Calculated properties

Sm3RuGa3 [Cmcm] was studied in r²SCAN+rVV10, where its compression modulus equals 81 GPa.
Zn(H2PO2)2 [Pmma] was studied in r²SCAN+rVV10, where its compression modulus equals 33 GPa.
Within r2SCAN meta-GGA, Ag2AlBS4 [I-4] is found to have a compression modulus of 83 GPa.
Within r²SCAN+rVV10, La12Sn5Se28 [P1] is found to have a compression modulus of 52 GPa.
Within r2SCAN meta-GGA, Ti2IrAl3 [P63/mmc] is found to have a compression modulus of 152 GPa.
Within r2SCAN meta-GGA, Ba3Al2Sn2 [Immm] is found to have a compression modulus of 33 GPa.
Sc6Se2S [P21/c] was studied in r²SCAN+rVV10, where its compression modulus equals 77 GPa.
Within r²SCAN+rVV10, Hf4Ni15Al [P4/mmm] is found to have a compression modulus of 206 GPa.
NbVP [Pnma] was studied in r2SCAN meta-GGA, where its compression modulus equals 227 GPa.
Cu3ZrSe3 [P-1] was studied in r²SCAN+rVV10, where its compression modulus equals 71 GPa.
Within r2SCAN meta-GGA, inverse perovskite Eu3SnO is found to have a compression modulus of 56 GPa.
GdTeBr [Pmmn] was studied in r2SCAN meta-GGA, where its compression modulus equals 16 GPa.
Within r²SCAN+rVV10, InGaBr3 [P21/c] is found to have a compression modulus of 14 GPa.
Within r2SCAN meta-GGA, IrZnIn [Pnma] is found to have a compression modulus of 129 GPa.
Within r²SCAN+rVV10, Ti3TaIn2 [P4/mmm] is found to have a compression modulus of 115 GPa.
Within r²SCAN+rVV10, Ba3Cd2In3 [Cmcm] is found to have a compression modulus of 31 GPa.
Within r2SCAN meta-GGA, C11b HfPd2 is found to have a compression modulus of 172 GPa.
Within r2SCAN meta-GGA, Ca2Zn3Ga [Cm] is found to have a compression modulus of 53 GPa.
CuMn2Te4 [Fd-3m] was studied in r2SCAN meta-GGA, where its compression modulus equals 54 GPa.
ordered ZnSe0.75S0.25 [Pmm2] was studied in r²SCAN+rVV10, where its compression modulus equals 71 GPa.
LaNi2Rh3 [P6/mmm] was studied in r2SCAN meta-GGA, where its compression modulus equals 176 GPa.
Within r2SCAN meta-GGA, MnSiB [P21/m] is found to have a compression modulus of 211 GPa.
Within r²SCAN+rVV10, MoSb2Se [P21/c] is found to have a compression modulus of 53 GPa.
Rh4GaSi3 [R3] was studied in r2SCAN meta-GGA, where its compression modulus equals 192 GPa.